Calculated properties

* Sr2RhRuO8 (space group P1, No. 1): r2SCAN energy separation to the next valence band of the same spin 0.01 eV
* NpCm2O6 (space group P-3m1, No. 164): r2SCAN energy separation to the next valence band of the same spin 0.00 eV
* perovskite rubidium copper trifluoride (space group I4/mcm, No. 140): r2SCAN energy separation to the next valence band of the same spin 0.00 eV
* Sr2BiIrO6 (space group R-3, No. 148): r2SCAN energy separation to the next valence band of the same spin 0.35 eV
* Ag2V2O7 (space group C2/m, No. 12): r2SCAN energy separation to the next valence band of the same spin 0.16 eV
* RbKCoCl4 (space group P2_1/m, No. 11): r²SCAN+U+rVV10 energy separation to the next valence band of the same spin 0.00 eV
* Ti2SnTaO8 (space group Cmmm, No. 65): r²SCAN+U energy separation to the next valence band of the same spin 0.12 eV
* K2Cr2SiSe6 (space group C2/m): r²SCAN+rVV10 energy separation to the next valence band of the same spin 0.00 eV
* Sr3EuIrO6 (space group R-3c, No. 167): r2SCAN energy separation to the next valence band of the same spin 0.00 eV
* Fe2(SeO3)3·H2O (space group P2_1/c, No. 14): r²SCAN+U energy separation to the next valence band of the same spin 0.00 eV
* CsAgYCl6 (space group C2, No. 5): r²SCAN+rVV10 energy separation to the next valence band of the same spin 0.25 eV
* EuBi2O4Br (space group P4/mmm, No. 123): r2SCAN energy separation to the next valence band of the same spin 0.00 eV
* CaCuV2O7 (space group P2/c, No. 13): r2SCAN energy separation to the next valence band of the same spin 0.00 eV
* Tl2MnSnI6 (space group R3, No. 146): r²SCAN+U+rVV10 energy separation to the next valence band of the same spin 0.08 eV
* AgCrF5 (space group C2/m, No. 12): r²SCAN+U energy separation to the next valence band of the same spin 0.07 eV
* Ba3Mn3N5 (space group P-1): r2SCAN energy separation to the next valence band of the same spin 0.01 eV
* angelellite (Fe4O3(AsO4)2) (space group P-1): r²SCAN+U energy separation to the next valence band of the same spin 0.00 eV
* K3Tm3NpS8 (space group R-3m, No. 166): r²SCAN+rVV10 energy separation to the next valence band of the same spin 0.02 eV
* Cm2O2Se (space group P-3m1, No. 164): r2SCAN energy separation to the next valence band of the same spin 0.00 eV
* Ba2Fe3HP6O22 (space group P-1, No. 2): r²SCAN+U energy separation to the next valence band of the same spin 0.02 eV
* CsPtO2 (space group Cmcm): r²SCAN+rVV10 energy separation to the next valence band of the same spin 0.02 eV
* C6H6CuN2O4 (space group C2/c, No. 15): r²SCAN+rVV10 energy separation to the next valence band of the same spin 0.00 eV
* KLuFeO3 (space group Cmcm, No. 63): r²SCAN+U energy separation to the next valence band of the same spin 0.00 eV
* Cs2NaNbBr6 (space group Fm-3m): r²SCAN+rVV10 energy separation to the next valence band of the same spin 0.01 eV